Simulation summary

| Crystal | Case | Functional | Remark | Result |
|---|---|---|---|---|
| α-cristobalite SiO2(101) with 4.9 single silanols per nm² | O atom (in C4H12NO3Si; bonded to H and O; donating an H bond to O) of the adsorbed product of the step O-SiH2(NEt2)* + O3 → O-SiH(NEt2)(OOOH)* (earlier: SiH2(NEt2)2 binds at O-H and loses NEt2 as HNEt2), coverage 0.61 per nm² | r²SCAN ΔSCF on r²SCAN+rVV10 geometries | its lab check passed, but had no case like this; the product may have lower forms; less sure, as electrons probably drifted into a level that the hole pulls down | core-level O 1s binding energy (from the vacuum level of the adsorbate-free surface, calibrated to one measured line) 539.85 eV; core-level O 1s binding-energy shift (relative to the substrate's own line) 1.88 eV; final-state (screening) part of the O 1s shift (relative to the substrate's own line) -0.06 eV |
| bare, unpassivated (-111) surface of the monoclinic polymorph of HfO2 | surface O atom (bonded to 2 Hf, and to Si of the adsorbate; level with the adsorbate-free surface's top heavy atom) beside intact adsorbed SiF4, areal coverage of 0.76 per square nanometer | r²SCAN ΔSCF on r²SCAN+rVV10 geometries | its lab check passed, but had no case like this; at best metastable, as a reacted form is lower | core-level O 1s binding energy (from the vacuum level of the adsorbate-free surface, calibrated to one measured line) 536.35 eV; core-level O 1s binding-energy shift (relative to the substrate's own line) 0.86 eV; initial-state part of the O 1s shift (relative to the substrate's own line) -0.04 eV; final-state (screening) part of the O 1s shift (relative to the substrate's own line) 0.90 eV |
| α-Al2O3(0001) after hydroxylation, with 5.1 OH/nm² in terminal and 5.1 OH/nm² in bridging positions | surface O atom (bonded to 2 H and Al; donating an H bond to O; 0.3 Å below the adsorbate-free surface's top heavy atom) beside intact adsorbed pyridine, areal coverage of 0.73 per square nanometer | r²SCAN ΔSCF on r²SCAN+rVV10 geometries | a bond of the surface opens | core-level O 1s binding energy (from the vacuum level of the adsorbate-free surface, calibrated to one measured line) 539.35 eV; core-level O 1s binding-energy shift (relative to the substrate's own line) 2.83 eV; initial-state part of the O 1s shift (relative to the substrate's own line) 1.77 eV; final-state (screening) part of the O 1s shift (relative to the substrate's own line) 1.06 eV |